First-principles data

crystal & system & theory & remark & excess stress per face along the cell's 10.31 Å edge (positive if tensile) [N/m] & excess stress per face perpendicular to the cell's 10.31 Å edge (positive if tensile) [N/m] & magnitude of the shear excess stress per face along the cell's 10.31 Å edge [N/m] \\
\hline
T-phase (P42/nmc) HfO$_{2}$ (100) film with 8 layers of metal ions and vacuum on both sides & surface cell repeated 2 by 1, nothing adsorbed, indexed using cell edges of 3.6, 3.6 and 5.2 Å & r2SCAN+rVV10 & not checked against measurements; the film left that phase as it relaxed, and what it became depends on the search & -7.73 & 10.79 & 0.04 \\